DFT results

CaNiIn2(010) (#63), no spin | r2SCAN | surface energy: 0.8 J/m^2
Lu4Hf3O12(2-10) (#2) | r2SCAN | surface energy: 1.2 J/m^2
Hf2O(110) (#58) | r2SCAN | surface energy: 2.0 J/m^2
yttrium calcium oxyborate (Ca4YO(BO3)3) (#8), (130)-oriented surface | r2SCAN | surface energy: 1.1 J/m^2
magnesium hafnate (MgHfO3) (#161), (01-15)-oriented surface | r2SCAN | surface energy: 1.9 J/m^2
Ba3BiBO3(11-28) (#194) | r2SCAN+rVV10 | surface energy: 0.8 J/m^2
BaInGeF (P4/nmm), (100) surface | r2SCAN | surface energy: 0.6 J/m^2
Ti2WPd(221) (#225) | r2SCAN | surface energy: 2.6 J/m^2